HSE12s run on Cu2NiMo [P4mm], (110)-oriented surface, 3.7 Å film finished: work function Φ = 4.42 eV
hybrid DFT (HSE06) run on Ge8S3Se3Te2 [Cm] finished: theoretical maximum bandgap in the neighbourhood of the Fermi energy = 1.267 eV, theoretical gap between the highest occupied and lowest unoccupied levels = 1.267 eV
DFT (PBEsol) run on AlCoRuHf [F-43m] finished: enthalpy of formation = -0.67 eV per atom
hybrid DFT (HSE06) run on In3CuPd2La3 [P31m], neutral missing indium atom, 27-atom cell finished: electronic density of states near the Fermi level (within about 0.4 eV) = 0.483 states/eV per atom
DFT (r2SCAN) run on Au18Mn2TaHf3 [I4mm] finished: average volume per atom = 17.9 Å³ per atom
EAM (force field) run on Ta2Zr [P6_3/mmc], (10-10)-oriented surface, 9.6 Å film finished: surface energy γ = 1.66 J m-2
hybrid DFT (HSE06) run on Al4Ga3P2As5 [R3m], neutral aluminum-on-gallium antisite defect (site 1 of 3), 56-atom cell, from the pure elements (remark: doubtful: it includes the strain energy of another functional's geometry) finished: E_f = -0.34 eV
vdW-DF-cx run on MnSb2 [Pa-3], (111) surface, 3.7 Å film (remark: doubtful: it includes the strain energy of another functional's geometry) finished: surface energy γ = 0.71 J m-2
r2SCAN+SOC run on Zn2AuRu [P4/mmm], neutral ruthenium-on-gold antisite defect, 32-atom cell finished: electronic density of states near the Fermi level (within about 0.4 eV) = 0.594 states/eV per atom
HISS run on KHSeO3 (potassium hydrogen selenite) [P-1], (001)-oriented surface, 11.7 Å film (remark: doubtful: it includes the strain energy of another functional's geometry) finished: surface energy γ = 0.09 J m-2
DFT (r2SCAN) run on FeAg2GeSe4 [Pm], antimony on the germanium site, 1 in 4 finished: substitution energy = 0.83 eV
DFT (r2SCAN) run on Ga2Cu2NiPdZr2 [P-4m2], neutral missing copper atom (14-fold site), 32-atom cell, from the pure elements finished: E_f = 0.17 eV